DFT results

| crystal | symmetry | system | theory | remark | result | experiment |
|---|---|---|---|---|---|---|
| MoSi2Zr3 | Fmm2 | - | DFT (PBEsol) | - | B_0 157 GPa | - |
| NOs2 | P63/mmc | - | HSE06 hybrid DFT | without LO-TO splitting | top zone-centre optical mode 481 cm⁻¹ | - |
| GeSi4Sn3 | Pmm2 | -0.8% biaxial strain in the (010) plane | HSE06 hybrid DFT | - | lowest Γ-point phonon frequency excluding acoustic modes (imaginary reported as negative) 68.88 cm⁻¹ | - |
| K2Mg2O7Si2 | P-31m | at 1.5 GPa | DFT (PBEsol) | without LO-TO splitting | top zone-centre optical mode 928 cm⁻¹ | - |
| RhTa2V | P4/mmm | - | AM05 | - | electronic DOS in a window of about ±0.2 eV centered on the Fermi energy 0.854 states/eV per atom; mean magnitude of the group velocity on the Fermi surface 3.400 10⁵ m/s | - |
| Ag2LaSb2Sr | P-3m1 | - | r2SCAN meta-GGA | - | electron-phonon resistivity at 300 K 87.7 μΩ·cm | - |
| CuNiV | P-6m2 | - | DFT (PBEsol) | without LO-TO splitting | top zone-centre optical mode 283 cm⁻¹ | - |
| BaBi2HfO8 | C2/m | - | MACE-MPA-0 (machine-learned potential) | - | B_0 50 GPa | - |
| Ge3Pb4Si | R3m | - | DFT-LDA | - | volume per atom 28.1 Å^3/atom | - |
| TiZnZr2 | P4/mmm | - | r2SCAN meta-GGA | doubtful: it relaxed to a cell whose proportions differ from the given one's by over 8% | volume per atom 19.6 Å^3/atom | - |
| zirconium disulfide | Pbca | - | HSE06 hybrid DFT | - | theoretical bandgap 1.83 eV | ZrS2 (phase not stated): band gap 1.68 eV (indirect) |
| Si7Sn3 | I-4m2 | - | DFT-LDA | - | electronic DOS in a window of about ±0.2 eV centered on the Fermi energy 0.145 states/eV per atom | - |